Simulation summary

[DFT-r2SCAN] AuSn₂Sr (No. 63): D(EF) = 0.32 per eV per atom
[DFT-r2SCAN] Ni₂PtRh (No. 139): D(EF) = 1.17 per eV per atom
[r²SCAN+rVV10] La₂Sb₄Zn (No. 115): D(EF) = 0.37 per eV per atom
[r²SCAN+rVV10] As₂BiY₄ (No. 63): D(EF) = 0.51 per eV per atom
[DFT-r2SCAN] AlRu₆Si₅ (No. 71): D(EF) = 0.16 per eV per atom
[DFT-r2SCAN] Cu₄InSc₅ (No. 123): D(EF) = 0.66 per eV per atom
[DFT-r2SCAN] Ca₄Ir₃ (No. 15): D(EF) = 0.50 per eV per atom
[DFT-r2SCAN] Sr3Au9Sn2 (Immm): D(EF) = 0.29 per eV per atom
[DFT-r2SCAN] Ti₃Zr (No. 59): D(EF) = 0.94 per eV per atom
[DFT-r2SCAN] CaMg₆Y₂ (No. 191): D(EF) = 0.82 per eV per atom
[DFT-r2SCAN] Ag₂Au₉Zn (No. 123): D(EF) = 0.29 per eV per atom
[DFT-r2SCAN] AgBa₅Rh₂ (No. 140): D(EF) = 0.81 per eV per atom
[DFT-r2SCAN] NiPdCuGa (F-43m): D(EF) = 0.51 per eV per atom
[r²SCAN+rVV10] As₃Se₄ (No. 12): D(EF) = 0.23 per eV per atom
[DFT-r2SCAN] GaHf₂Ru₅Si₂ (No. 127): D(EF) = 0.30 per eV per atom
[r²SCAN+U] K2Pu2Cl7 (Cmmm): D(EF) = 0.74 per eV per atom